Calculated properties

the study of adsorption in HSE06 (starting from r2SCAN's structures) run on lead lanthanum telluride (PbLa2Te4) in I-42d, no. 122, (100) surface plane finished: energy of hydrogen adsorption with the Heyd–Scuseria–Ernzerhof (HSE06) functional = 1.11 eV
DFT-r2SCAN run on barium nickel molybdenum oxide (Ba24NiMo7O48) in P1, no. 1 (remark: the magnetic order is undecided) finished: largest site-resolved magnetic moment = 0.47 μ_B, spontaneous magnetization = 0.02 T, magnetic energy difference ΔE = E_other − EFM (lowest-energy other order) = 0.0 meV per magnetic atom